DFT results

[HSE06] CsGaCdCl6 in P312: calculated smallest valence-to-conduction band gap at the same k-point = 5.043 eV
[HSE06+D3] YSeCl in Pmmn: calculated smallest valence-to-conduction band gap at the same k-point = 3.324 eV, median energy of optical excitations = 7.523 eV